Ir(111) (clean surface), surface Ir atom (bonded to 9 Ir, and to Cl of the adsorbate; level with the adsorbate-free surface's top heavy atom; one of 5 alike) beside reacted GeCl4 (split into Cl3Ge (on Ir) and Cl (on Ir)), adsorbate coverage of 0.98 per nm² | PBEsol ΔSCF on r2SCAN+rVV10 geometries (remark: its lab check passed, but had no case like this; other products may be lower) | core-level Ir 4f7/2 binding energy (from the Fermi level, calibrated to one measured line) 60.50 eV | core-level Ir 4f7/2 binding-energy shift (relative to the substrate's own line) -0.30 eV